First-principles data

a free-standing (011) film of 8 cation layers cut from polar orthorhombic (Pca21) HfO2, polar axis c, with 1 × (O replaced by N on the positive face and O replaced by F on the negative face) per 37 Å² cell; PBEsol on r²SCAN+rVV10 geometries (remark: not checked against measurements); specific surface energy (mean of both faces, relative to the crystal and free HF and NH3 and H2O at 0 K): 1.7 J m-2; energy relative to the bulk monoclinic (P21/c) phase and free HF and NH3 and H2O at 0 K: 560.7 meV per cation; polymorph energy of the bulk from which the slab was cut, measured from the monoclinic (P21/c) bulk: 60.0 meV per cation; difference in vacuum energy level, positively poled face minus negatively poled face: -0.19 eV
a free-standing (001) film of 4 cation layers cut from polar orthorhombic (Pca21) Hf0.5Zr0.5O2, polar axis c, Hf and Zr in alternate planes, with 2 H2O taken up on each face and 1 × (H⁺ taken off on the positive face and H⁺ added on the negative face) per 26 Å² cell; r²SCAN+rVV10 (remark: not checked against measurements); specific surface energy (mean of both faces, relative to the crystal and free H2O at 0 K): -0.2 J m-2; formation energy relative to monoclinic P21/c bulk and gas-phase H$_{2}$O at 0 K: -40.5 meV per cation; polymorph energy of the bulk from which the slab was cut, measured from the monoclinic (P21/c) bulk: 39.3 meV per cation
a free-standing (100) film of 6 cation layers cut from polar orthorhombic (Pca21) ZrO2, polar axis c, at +1.5% biaxial strain, bare; PBEsol on r²SCAN+rVV10 geometries (remark: not checked against measurements; it may have no barrier to the lower form; only metastable); specific surface energy (mean of both faces, relative to the equally strained crystal): 1.4 J m-2; energy relative to the unstrained bulk monoclinic (P21/c) phase: 476.1 meV per cation; absolute vacuum-level difference between the two surfaces: 0.00 eV